With HSE06 ΔSCF, we obtain for an N atom (bonded to 3 Si at 1.65 to 1.71 Å; 4.6 Å from the defect's centre; 3.7 Å into the amorphous Si3N4 from the interface at the N face (000-1) of Al0.25Ga0.75N) at an N vacancy (charge -1; 0.8 Å into the Al0.25Ga0.75N from the interface at the N face (000-1) of Al0.25Ga0.75N) in a stack of Si3N4 on the polar faces of Al0.25Ga0.75N (remark: atoms' shifts narrowly missed their lab check; one small model of the interface) a core-level N 1s binding-energy shift (relative to the same atom without the defect) of -0.36 eV.
Calculations on the C-Be pair (C_B–Be_B) in hexagonal BN (at the measured lattice, charge 0, atom: N with 1 C at 1.33 Å, 1 B at 1.46 Å and 1 Be at 1.59 Å, 1.3 Å from the defect) with r2SCAN ΔSCF (remark: such values missed their lab check) yield a core-level N 1s binding-energy shift (relative to the perfect crystal) of 0.40 eV, an initial-state part of the N 1s shift (relative to the perfect crystal) of 0.48 eV and a final-state (screening) part of the N 1s shift (relative to the perfect crystal) of -0.08 eV.
With PBEsol ΔSCF on r2SCAN+rVV10 geometries, we obtain for an N atom (in C6H8N, which has no bond to the surface; bonded to 3 H and C; donating 3 H bonds to O) of reacted aniline (turned into C6H8N (with H from the slab, with no bond to the surface)) on (0001) face of GaN with three quarters of its outermost gallium atoms bound to OH and the remainder to H2O (adsorbate coverage of 0.95 per nm²) (remark: not checked against measurements; the slab has an unscreened polarization field; the surface is metastable, as it has a lower form; other products may be lower) a core-level N 1s binding-energy shift (relative to N bonded to 2 H and C in gaseous aniline) of 0.08 eV.
With PBEsol ΔSCF on r2SCAN+rVV10 geometries, we obtain for an N atom (in C4H13N2OSn; bonded to 2 C and Sn) of the adsorbed product of the step O-Sn(NMe2)3* + H2O → O-Sn(NMe2)2(OH)* + HNMe2 (earlier: Sn(NMe2)4 binds at O-H and loses NMe2 as HNMe2) on hydroxylated (0001) slab of wurtzite ZnO (bridging OH: 5.6 nm⁻²) (adsorbate coverage of 0.92 per nm²) (remark: not checked against measurements; the slab has an unscreened polarization field; the product may have lower forms) a core-level N 1s binding-energy shift (relative to N bonded to 2 C and Sn in gaseous Sn(NMe2)4) of -2.25 eV.
Calculations on Ge on Al's site next to Sc on Al's site in wurtzite AlN in P63mc (charge +1, atom: N with 1 Ge at 1.85 Å, 2 Al at 1.89 to 1.91 Å and 1 Sc at 2.08 Å, 1.8 Å from the defect) with HSE06 ΔSCF on r2SCAN geometries (remark: such values missed their lab check) yield a core-level N 1s binding-energy shift (relative to the perfect crystal) of 0.88 eV.
Calculations on an N atom (bonded to 2 C and W, and to Cu of the surface; one of 2 alike) of intact adsorbed W(NtBu)2(NMe2)2 on bare Cu(111) (coverage 0.67 per nm²) with r2SCAN ΔSCF on r2SCAN+rVV10 geometries (remark: not checked against measurements) yield a core-level N 1s binding-energy shift (relative to N bonded to 2 C and W in gaseous W(NtBu)2(NMe2)2, after adding the adsorbate-free surface's work function) of 0.19 eV, an initial-state part of the N 1s shift (relative to N bonded to 2 C and W in gaseous W(NtBu)2(NMe2)2, after adding the adsorbate-free surface's work function) of 2.27 eV and a final-state (screening) part of the N 1s shift (relative to N bonded to 2 C and W in gaseous W(NtBu)2(NMe2)2, after adding the adsorbate-free surface's work function) of -2.08 eV.
With r2SCAN ΔSCF on r2SCAN+rVV10 geometries, we obtain for an N atom (in H3N2; bonded to H and N, and to 2 Ta of the surface) of the adsorbed product of the step N2H4 → NHNH2* + H* (N2H4 dissociates at a bond to H) on bare Ta(110) slab (adsorbate coverage of 0.81 per nm²) (remark: not checked against measurements; the product may have lower forms) a core-level N 1s binding-energy shift (relative to N bonded to 2 H and N in gaseous N2H4, after adding the adsorbate-free surface's work function) of -1.85 eV, an initial-state part of the N 1s shift (relative to N bonded to 2 H and N in gaseous N2H4, after adding the adsorbate-free surface's work function) of 2.10 eV and a final-state (screening) part of the N 1s shift (relative to N bonded to 2 H and N in gaseous N2H4, after adding the adsorbate-free surface's work function) of -3.95 eV.
With HSE06 ΔSCF on r2SCAN+rVV10 geometries, we obtain for an N atom (in C9H24HfN3; bonded to 2 C and Hf, and to Al of the surface; one of 2 alike) of the adsorbed product of the step O-H* + Hf(NEtMe)4 → O-Hf(NEtMe)3* + HNEtMe on chlorinated α-Al2O3(0001) surface with 5.1 nm⁻² terminal Cl and 5.1 nm⁻² bridging OH (adsorbate coverage of 0.73 per nm²) (remark: not checked against measurements; the product may have lower forms) a core-level N 1s binding-energy shift (relative to N bonded to 2 C and Hf in gaseous Hf(NEtMe)4) of 2.59 eV.
Calculations on the N-N pair (N_O–N_O) in rhombohedral LaAlO3 (charge 0, atom: N with 1 N at 1.67 Å, 1 Al at 1.86 Å and 4 La at 2.35 to 3.25 Å, part of the defect) with PBEsol ΔSCF on r2SCAN geometries (remark: such values missed their lab check) yield a core-level N 1s binding-energy shift (relative to N on O's site at charge -1) of 1.98 eV.
With PBEsol ΔSCF on r2SCAN+rVV10 geometries, we obtain for an N atom (bonded to 2 C and Mo) of intact adsorbed Mo(NtBu)2(NMe2)2 on bare Ru(0001) (coverage 0.63 per nm²) (remark: not checked against measurements; partly dissociated, with a bond stretched by over 18%) a core-level N 1s binding-energy shift (relative to N bonded to 2 C and Mo in gaseous Mo(NtBu)2(NMe2)2, after adding the adsorbate-free surface's work function) of -0.12 eV.
Calculations on an N atom (in C8H23N2Si; bonded to 2 C and Si, and to Ga of the surface) of reacted SiH2(NEt2)2 (turned into C8H23N2Si (with H from the slab, on Ga and O)) on a-InGaZnO4 with OH coverage of 6.9 nm⁻² (adsorbate coverage of 0.43 per nm²) with PBEsol ΔSCF on r2SCAN+rVV10 geometries (remark: not checked against measurements; one small patch, and a learned potential made the glass; the surface is metastable, as it has a lower form; other products may be lower) yield a core-level N 1s binding-energy shift (relative to N bonded to 2 C and Si in gaseous SiH2(NEt2)2) of 0.10 eV.
With PBEsol ΔSCF on r2SCAN+rVV10 geometries, we obtain for an N atom (in C7H11HfN; bonded to 2 C and Hf, and to Hf of the surface) of the adsorbed product of the step O-H* + O-Hf(C5H5)(NMe2)2* → (O)2Hf(C5H5)(NMe2)* + HNMe2 (earlier: HfCp(NMe2)3 binds at O-H and loses NMe2 as HNMe2) on a-HfO2 with OH coverage of 6.7 nm⁻² (adsorbate coverage of 0.84 per nm²) (remark: not checked against measurements; one small patch, and a learned potential made the glass; the product may have lower forms) a core-level N 1s binding-energy shift (relative to N bonded to 2 C and Hf in gaseous HfCp(NMe2)3, a mean over 3 such atoms) of -0.47 eV.
Calculations on an N atom (bonded to 2 C and Hf; one of 3 alike) of intact adsorbed Hf(NMe2)4 on Si0.5Ge0.5(100)-(2×1) slab whose dimer atoms each carry one Cl (adsorbate coverage of 0.82 per nm²) with HSE06 ΔSCF on r2SCAN+rVV10 geometries (remark: not checked against measurements; one random arrangement of the alloy; at best metastable, as a reacted form is lower) yield a core-level N 1s binding-energy shift (relative to N bonded to 2 C and Hf in gaseous Hf(NMe2)4) of 0.19 eV.
Calculations on an N atom (in C7H12HfNO; bonded to 2 C and Hf; accepting an H bond from O) of the adsorbed product of the step O-Hf(C5H5)(NMe2)2* + H2O → O-Hf(C5H5)(NMe2)(OH)* + HNMe2 (earlier: HfCp(NMe2)3 binds at O-H and loses NMe2 as HNMe2) on monoclinic ZrO2(001) hydroxylated to 7.5 bridged OH groups/nm² (adsorbate coverage of 0.93 per nm²) with PBEsol ΔSCF on r2SCAN+rVV10 geometries (remark: not checked against measurements; the product may have lower forms) yield a core-level N 1s binding-energy shift (relative to N bonded to 2 C and Hf in gaseous HfCp(NMe2)3, a mean over 3 such atoms) of -0.57 eV.
Calculations on an N atom (bonded to 2 C and Ta, and to Ir of the surface; one of 3 alike) of intact adsorbed Ta(NMe2)5 on bare Ir(111) slab (adsorbate coverage of 0.98 per nm²) with RPBE ΔSCF on r2SCAN+rVV10 geometries (remark: not checked against measurements; partly dissociated, with a bond stretched by over 18%) yield a core-level N 1s binding-energy shift (relative to N bonded to 2 C and Ta in gaseous Ta(NMe2)5, a mean over 5 such atoms, after adding the adsorbate-free surface's work function) of 1.07 eV.
With r2SCAN ΔSCF on r2SCAN+rVV10 geometries, we obtain for an N atom (in Cl3H3N2W; bonded to H, N and W) of the adsorbed product of the step N-WCl4* + N2H4 → N-WCl3(NHNH2)* + HCl (earlier: WCl5 binds at N-H and loses Cl as HCl) on β-Si3N4(0001) with 6.0 NH2 and 6.0 NH per nm² (coverage 0.67 per nm²) (remark: not checked against measurements; the product may have lower forms) a core-level N 1s binding-energy shift (relative to N bonded to 2 H and N in gaseous N2H4) of -3.63 eV, an initial-state part of the N 1s shift (relative to N bonded to 2 H and N in gaseous N2H4) of -0.82 eV and a final-state (screening) part of the N 1s shift (relative to N bonded to 2 H and N in gaseous N2H4) of -2.81 eV.
Calculations on an N atom (bonded to 4 Ti at 2.02 to 2.17 Å and 1 Al at 2.06 Å; bonded to the added Al; 0.3 Å into the electrode from the electrode's outer plane) at Al on Ti's site (in the electrode's outer plane) in a stack of O-enriched TiN(001)/monoclinic HfO2(010)/TiN(001) heterostructure (O excess of 7.5 nm⁻²) with r2SCAN ΔSCF (remark: atoms' shifts narrowly missed their lab check; one small model of the interface) yield a core-level N 1s binding-energy shift (relative to the same atom without the defect) of -0.26 eV.
Calculations on an N atom (in C8H24N4Ta; bonded to 2 C and Ta; N-C 1.45 Å, N-Ta 2.00 Å; one of 2 alike) of reacted Ta(NMe2)5 (split into C8H24FN4Ta (with F from the slab, with no bond to the surface) and C2H6N (on Si)) on F-terminated Si(100)-(2×1) (one F per dimer atom) (adsorbate coverage of 0.85 per nm²) with r2SCAN ΔSCF on r2SCAN+rVV10 geometries (remark: not checked against measurements; other products may be lower) yield a core-level N 1s binding-energy shift (relative to N bonded to 2 C and Ta in gaseous Ta(NMe2)5, a mean over 5 such atoms) of 0.79 eV, an initial-state part of the N 1s shift (relative to N bonded to 2 C and Ta in gaseous Ta(NMe2)5, a mean over 5 such atoms) of 1.61 eV and a final-state (screening) part of the N 1s shift (relative to N bonded to 2 C and Ta in gaseous Ta(NMe2)5, a mean over 5 such atoms) of -0.82 eV.
Calculations on an N atom (bonded to 5 Ti at 1.97 to 2.37 Å; 3.1 Å from the defect's centre; in the electrode's outer plane) at O on N's site (in the electrode's outer plane) in a stack of monoclinic ZrO2(010) between TiN(001) electrodes with 5.5 more O per nm² with LAK ΔSCF on r2SCAN geometries (remark: atoms' shifts narrowly missed their lab check; one small model of the interface) yield a core-level N 1s binding-energy shift (relative to the same atom without the defect) of 0.08 eV.
With HSE06 ΔSCF on r2SCAN+rVV10 geometries, we obtain for an N atom (bonded to 2 C and Si, and to Si of the surface) of intact adsorbed SiMe3(NMe2) on bare 4H-SiC(11-20) (adsorbate coverage of 0.93 per nm²) (remark: not checked against measurements; at best metastable, as a reacted form is lower) a core-level N 1s binding-energy shift (relative to N bonded to 2 C and Si in gaseous SiMe3(NMe2)) of 1.75 eV.
With r2SCAN ΔSCF on r2SCAN+rVV10 geometries, we obtain for an N atom (in C6H18N3Sn; bonded to 2 C and Sn) of the adsorbed product of the step O-H* + Sn(NMe2)4 → O-Sn(NMe2)3* + HNMe2 on OH-terminated bixbyite In2O3(111) with a bridging OH density of 3.4 nm⁻² (adsorbate coverage of 0.56 per nm²) (remark: not checked against measurements; the product may have lower forms) a core-level N 1s binding-energy shift (relative to N bonded to 2 C and Sn in gaseous Sn(NMe2)4) of -0.48 eV, an initial-state part of the N 1s shift (relative to N bonded to 2 C and Sn in gaseous Sn(NMe2)4) of 0.32 eV and a final-state (screening) part of the N 1s shift (relative to N bonded to 2 C and Sn in gaseous Sn(NMe2)4) of -0.80 eV.
Calculations on an N atom (in C4H12NSi; bonded to 2 C and Si) of the adsorbed product of the step SiH2(NEt2)2 → SiH2(NEt2)* + NEt2* on bare Ge(100), with buckled dimers (p(2×2)) (coverage 0.78 per nm²) with r2SCAN ΔSCF on r2SCAN+rVV10 geometries (remark: not checked against measurements; the product may have lower forms) yield a core-level N 1s binding-energy shift (relative to N bonded to 2 C and Si in gaseous SiH2(NEt2)2) of -0.73 eV, an initial-state part of the N 1s shift (relative to N bonded to 2 C and Si in gaseous SiH2(NEt2)2) of 0.84 eV and a final-state (screening) part of the N 1s shift (relative to N bonded to 2 C and Si in gaseous SiH2(NEt2)2) of -1.57 eV.
With HSE06 ΔSCF on r2SCAN+rVV10 geometries, we obtain for an N atom (in H3N2; bonded to 2 H and N, and to In of the surface) of the adsorbed product of the step N2H4 → NHNH2* + H* (N2H4 dissociates at a bond to H) on pristine InP (110) facet (adsorbate coverage of 0.68 per nm²) (remark: not checked against measurements; the product may have lower forms) a core-level N 1s binding-energy shift (relative to N bonded to 2 H and N in gaseous N2H4) of -1.12 eV.
With PBEsol ΔSCF on r2SCAN+rVV10 geometries, we obtain for an N atom (in C11H24N3Zr; bonded to 2 C and Zr; N-C 1.44 to 1.45 Å, N-Zr 2.02 Å) of reacted ZrCp(NMe2)3 (turned into C11H24N3Zr (with H from the slab, on O)) on anatase TiO2(001) hydroxylated to 4.7 terminal OH groups/nm² (adsorbate coverage of 0.78 per nm²) (remark: not checked against measurements; the real surface's full reconstruction is left out; other products may be lower) a core-level N 1s binding-energy shift (relative to N bonded to 2 C and Zr in gaseous ZrCp(NMe2)3, a mean over 3 such atoms) of 0.07 eV.
Calculations on an N atom (in a molecule with no bond to the surface; bonded to 2 N; accepting an H bond from O) of intact adsorbed benzotriazole on α-cristobalite SiO2(101) surface with 2.4 OSi(CH3)3 and 2.4 OH groups per nm² (adsorbate coverage of 0.61 per nm²) with HSE06 ΔSCF on r2SCAN+rVV10 geometries (remark: not checked against measurements; one of several forms of this termination) yield a core-level N 1s binding-energy shift (relative to N bonded to 2 N in gaseous benzotriazole) of -0.60 eV.
With HSE06 ΔSCF, we obtain for an N atom (bonded to 3 Si at 1.66 to 1.83 Å; 3.4 Å from the defect's centre; 2.5 Å into the amorphous Si3N4 from the interface) at an N vacancy (charge +1; 3.2 Å into the amorphous Si3N4 from the interface) in a stack of Si3N4 on (001) silicon (remark: atoms' shifts narrowly missed their lab check; one small model of the interface) a core-level N 1s binding-energy shift (relative to the mean line inside the amorphous Si3N4 without the defect) of 0.74 eV.
Calculations on an N atom (in C6H18N3Ti; bonded to 2 H and Ti) of the adsorbed product of the step N-Ti(NEtMe)3* + NH3 → N-Ti(NH2)(NEtMe)2* + HNEtMe (earlier: Ti(NEtMe)4 binds at N-H and loses NEtMe as HNEtMe) on TiN(111) with a full NH adlayer extending the nitrogen sublattice (adsorbate coverage of 1.08 per nm²) with PBEsol ΔSCF on r2SCAN+rVV10 geometries (remark: not checked against measurements; an idealized termination; the product may have lower forms; the hole is probably overscreened in this small cell) yield a core-level N 1s binding-energy shift (relative to N bonded to 3 H in gaseous NH3, after adding the adsorbate-free surface's work function) of -5.30 eV.
Calculations on an N atom (bonded to 2 C and Ta, and to Ru of the surface; one of 2 alike) of intact adsorbed Ta(NMe2)5 on pristine RuAl (110) facet (adsorbate coverage of 1.00 per nm²) with RPBE ΔSCF on r2SCAN+rVV10 geometries (remark: not checked against measurements; at best metastable, as a reacted form is lower) yield a core-level N 1s binding-energy shift (relative to N bonded to 2 C and Ta in gaseous Ta(NMe2)5, a mean over 5 such atoms, after adding the adsorbate-free surface's work function) of 0.29 eV.
With r2SCAN ΔSCF on r2SCAN+rVV10 geometries, we obtain for an N atom (in C2H5N; bonded to 2 C, and to 2 W of the surface) of the adsorbed product of the step NMe2* → MeN=CH2* + H* (earlier: NMe2 is adsorbed alone) on bare W(110) (coverage 0.88 per nm²) (remark: not checked against measurements; the product may have lower forms) a core-level N 1s binding-energy shift (relative to N bonded to H and 2 C in gaseous HNMe2, after adding the adsorbate-free surface's work function) of -1.37 eV, an initial-state part of the N 1s shift (relative to N bonded to H and 2 C in gaseous HNMe2, after adding the adsorbate-free surface's work function) of 2.50 eV and a final-state (screening) part of the N 1s shift (relative to N bonded to H and 2 C in gaseous HNMe2, after adding the adsorbate-free surface's work function) of -3.87 eV.
Calculations on an N atom (bonded to 1 H at 1.02 Å and 2 Si at 1.71 to 1.75 Å; 3.2 Å from the defect's centre; 2.2 Å into the amorphous Si3N4 from the interface at the N face (000-1) of GaN) at an N vacancy (charge +3; 5.3 Å into the amorphous Si3N4 from the interface at the N face (000-1) of GaN) in a stack of Si3N4/GaN system (polar GaN orientations) with HSE06 ΔSCF (remark: atoms' shifts narrowly missed their lab check; one small model of the interface; includes a wider rearrangement of the stack) yield a core-level N 1s binding-energy shift (relative to the same atom without the defect) of 0.54 eV.